First-principles data

cubic aluminum chromium sulfide (AlCr₄S₈) [F4̄3m], for T = 600 K
functional: DFT-r2SCAN
percentage ratio of third-order to harmonic forces under classical thermal sampling: 25
4ph percentage of the scattering rate of heat-carrying modes: 18
percentage contribution of tunneling to thermal conductivity: 8

CdGa4As4Se [R3m]
functional: DFT-r2SCAN
theoretical smallest valence-to-conduction band separation at the same k-point: 0.75 eV

thortveitite-type Sc₂Ge₂O₇ [C2/m], Sc 2p3/2 XPS peak
functional: DFT-HSE06
binding energy relative to the valence band maximum: 398.14 eV

Sc3InN2 [P63/mmc]
functional: DFT-r2SCAN
intraband plasma frequency Ωp: 4.1 eV
rms Fermi velocity: 0.53 ×10⁶ m/s
Allen–Dynes logarithmically averaged phonon energy: 24 meV
Allen–Dynes root-mean-square phonon frequency ω2: 36 meV
electron-phonon coupling constant λ times mean square phonon energy: 360 meV²
λ-weighted median phonon energy: 28 meV

rhombohedral Ag₃BO₃ [R3̄c], mobile electrons
functional: r2SCAN + SOC
thermoelectric power (TEP) at 300 K with doping of 1e+18 per cubic centimetre: -426 μV/K
thermoelectric power (TEP) at 300 K with doping of 1e+19 per cubic centimetre: -233 μV/K
thermoelectric power (TEP) at 300 K with doping of 1e+20 per cubic centimetre: -80 μV/K

orthorhombic zinc nickel platinum oxide (ZnNiPt₂O₆) [Cmmm], for T = 300 K
functional: r2SCAN+U
intragranular κ_lat along the a axis (grain size 100 nm): 9.7 W/mK
b-axis lattice thermal conductivity of a single 100 nm grain: 8.1 W/mK
c-axis lattice thermal conductivity of a single 100 nm grain: 18 W/mK

orthorhombic zirconium aluminum carbide (Zr₃AlC) [Cmcm]
functional: DFT-r2SCAN
dν/dP of the highest-wavenumber mode: 4.6 cm-1/GPa
−∂ln ν/∂ln V for the topmost phonon mode: 1.11
lowest mode Grüneisen parameter γi, excluding modes below 50 cm-1: 0.6
B: 133 GPa

Nd2CuO4-type La₂PdO₄
functional: DFT-r2SCAN
E_f: -2.82 eV per atom